NbWSe4 (space group Cm) | r²SCAN+rVV10 | density of electronic states g(E) within roughly 0.2 eV on either side of the Fermi level: 0.424 states/eV per atom
LaNi2Si2 (space group I4/mmm) | optB86b-vdW | density of electronic states g(E) within roughly 0.2 eV on either side of the Fermi level: 0.775 states/eV per atom
Ti3Ru4Al (space group Pmmm) | DFT (PBEsol) | enthalpy of formation: -0.76 eV per atom
NbTaMo4 (space group P3m1) | PET-MAD-S 1.6 (machine-learned potential) (remark: without LO-TO splitting) | ω_max(Γ): 207 cm⁻¹